r2SCAN run on V2CuAl (space group P4/mmm) finished: colour CIELAB (L*) = 79, colour CIELAB (a*) = -2, colour CIELAB (b*) = -1, colour CIELAB (C*) = 2